First-principles data

An O atom (bonded to 2 In at 2.09 to 2.10 Å and 1 Hf at 2.16 Å; 4.0 Å from the defect's centre; 1.4 Å into the amorphous In2O3 from the interface) at an O vacancy with added 2 F (charge 0; 0.8 Å into the amorphous In2O3 from the interface) in a stack of amorphous In2O3 with an amorphous HfO2 overlayer was studied in HSE06 (remark: one small model of the interface), where its IAO-derived net atomic charge q(O) in the ground state equals -0.81 e.
An O atom (bonded to 1 Al at 1.76 Å, 1 Ga at 1.99 Å and 1 In at 2.26 Å; 2.7 Å from the defect's centre; 0.6 Å into the amorphous In3GaZn2O8 from the interface) at an O vacancy (charge 0; 2.8 Å into the amorphous In3GaZn2O8 from the interface) in a stack of amorphous Al2O3 on amorphous In3GaZn2O8 was studied in HSE06 (remark: one small model of the interface; includes a wider rearrangement of the stack), where its IAO-derived net atomic charge q(O) in the ground state equals -0.87 e.
An O atom (bonded to 3 Hf at 1.98 to 2.15 Å; 6.2 Å into the amorphous HfO2 from the interface) in a stack of Ge(001)–HfO2 interface was studied in HSE06 (remark: one small model of the interface), where its IAO-derived net atomic charge q(O) in the ground state equals -0.74 e.
An O atom (bonded to 3 Hf at 2.01 to 2.13 Å; 0.1 Å from the defect's centre; 4.3 Å into the amorphous HfO2 from the interface) at an O vacancy (charge +2; 4.2 Å into the amorphous HfO2 from the interface) in a stack of HfO2 on Si(001) was studied in HSE06 (remark: one small model of the interface; includes a wider rearrangement of the stack; atoms move off their sites; the defect has rebonded away from its first site; not converged with the cell's size), where its IAO-derived net atomic charge q(O) in the ground state equals -0.78 e.
An O atom (bonded to 3 Ga at 1.88 to 2.00 Å; 2.9 Å from the defect's centre; 4.8 Å into the amorphous InGaZnO4 from the interface) at an O vacancy (charge 0; 6.5 Å into the amorphous InGaZnO4 from the interface) in a stack of amorphous InGaZnO4 with an amorphous HfO2 overlayer was studied in HSE06 (remark: one small model of the interface), where its IAO-derived net atomic charge q(O) in the ground state equals -0.76 e.
An O atom (bonded to 3 Hf at 2.02 to 2.09 Å; 2.9 Å from the defect's centre; 3.2 Å into the monoclinic HfO2 from the interface) at an O vacancy with added 2 H (charge -2; 1.2 Å into the monoclinic HfO2 from the interface) in a stack of monoclinic HfO2(001) slab supported on non-crystalline SiO2 was studied in HSE06 (remark: one small model of the interface), where its IAO-derived net atomic charge q(O) in the ground state equals -0.72 e.
An O atom (bonded to 1 Ga at 1.97 Å, 2 Zn at 1.98 to 1.99 Å and 1 In at 2.07 Å; 1.0 Å into the amorphous InGaZnO4 from the interface) in a stack of amorphous InGaZnO4 with an amorphous SiO2 overlayer was studied in HSE06 (remark: one small model of the interface), where its IAO-derived net atomic charge q(O) in the ground state equals -1.04 e.
Within HSE06, an O atom (bonded to 1 Si at 1.65 Å and 2 Zn at 2.05 to 2.09 Å; bonded to the added Si; 1.5 Å into the amorphous InGaZn4O7 from the interface) at Si on Zn's site with added H (charge +3; 2.3 Å into the amorphous InGaZn4O7 from the interface) in a stack of amorphous InGaZn4O7 with an amorphous Al2O3 overlayer (remark: one small model of the interface; includes a wider rearrangement of the stack) is found to have an IAO-derived net atomic charge q(O) in the ground state of -1.09 e.
Within HSE06, an O atom (bonded to 2 Al at 1.76 to 1.91 Å and 1 In at 2.11 Å; 0.9 Å into the amorphous Al2O3 from the interface) in a stack of amorphous Al2O3 on amorphous InGa3Zn2O8 (remark: one small model of the interface) is found to have an IAO-derived net atomic charge q(O) in the ground state of -0.88 e.
An O atom (bonded to 2 Si at 1.61 to 1.62 Å with an angle of 133°; 2.2 Å from the defect's centre; 5.2 Å into the amorphous SiO2 from the interface) at an O vacancy (charge 0; 3.9 Å into the amorphous SiO2 from the interface) in a stack of SiO2 on Si(001) (model 2) was studied in HSE06 (remark: one small model of the interface), where its IAO-derived net atomic charge q(O) in the ground state equals -0.93 e.
Within HSE06, an O atom (bonded to 3 Hf at 2.06 to 2.22 Å; 3.3 Å from the defect's centre; 2.6 Å into the amorphous HfO2 from the interface) at an O vacancy (charge +2; 0.3 Å into the amorphous Al2O3 from the interface) in a stack of amorphous Al2O3 with an amorphous HfO2 overlayer (remark: one small model of the interface; includes a wider rearrangement of the stack; atoms move off their sites; the defect has rebonded away from its first site) is found to have an IAO-derived net atomic charge q(O) in the ground state of -0.79 e.
Within HSE06, an O atom (bonded to 2 Si at 1.63 to 1.64 Å with an angle of 145°; 4.1 Å from the defect's centre; 0.1 Å into the Si from the interface) at a Si dangling bond (backed by three Si) (charge +1; 1.0 Å into the Si from the interface) in a stack of Si(001)–HfSiO4 interface (remark: one small model of the interface) is found to have an IAO-derived net atomic charge q(O) in the ground state of -0.89 e.
An O atom (bonded to 2 Al at 1.69 to 1.73 Å with an angle of 153°; 5.3 Å into the amorphous Al2O3 from the interface) in a stack of amorphous ZrO2 on amorphous Al2O3 was studied in HSE06 (remark: one small model of the interface), where its IAO-derived net atomic charge q(O) in the ground state equals -0.94 e.
Within HSE06, an O atom (bonded to 2 Ge at 1.75 Å with an angle of 132°; 3.6 Å from the defect's centre; 1.0 Å into the Ge from the interface) at a Ge dangling bond (backed by two O and one Ge) (charge -1; 1.5 Å into the amorphous GeO2 from the interface) in a stack of GeO2/Ge(001) (model 2) (remark: one small model of the interface) is found to have an IAO-derived net atomic charge q(O) in the ground state of -0.81 e.
Within HSE06, an O atom (bonded to 1 Ga at 1.86 Å, 1 Zn at 1.99 Å and 2 In at 2.32 to 2.37 Å; 3.1 Å from the defect's centre; 3.1 Å into the amorphous InGa3Zn2O8 from the interface) at C on O's site with added H (charge +3; 0.7 Å into the amorphous InGa3Zn2O8 from the interface) in a stack of amorphous InGa3Zn2O8 with an amorphous HfO2 overlayer (remark: one small model of the interface; includes a wider rearrangement of the stack; atoms move off their sites; a lower structure may be missing) is found to have an IAO-derived net atomic charge q(O) in the ground state of -0.91 e.
Within HSE06, an O atom (bonded to 2 Zr at 2.02 to 2.23 Å and 1 Hf at 2.11 Å; 3.0 Å from the defect's centre; 1.8 Å into the orthorhombic Hf0.5Zr0.5O2 from the interface) at an O vacancy (charge 0; 0.3 Å into the orthorhombic Hf0.5Zr0.5O2 from the interface) in a stack of orthorhombic Hf0.5Zr0.5O2(100) film on an amorphous SiO2 substrate (remark: one small model of the interface; the alloy is an ordered stand-in) is found to have an IAO-derived net atomic charge q(O) in the ground state of -0.79 e.